{"formula": "CuIr2Rh", "sg": "No. 99", "xc": "DFT-PBEsol", "bulk modulus [GPa]": 288}
{"formula": "half-Heusler GeIrNb", "xc": "GW (G0W0 from PBEsol)", "computed band gap [eV]": 0.9}
{"formula": "CrV3", "sg": "No. 123", "xc": "DFT-HSE06", "computed band gap [eV]": 0.0}
{"formula": "La2BiSb", "sg": "P4/mmm", "xc": "DFT-PBEsol", "remark": "without LO-TO splitting", "top optical phonon [cm-1]": 129}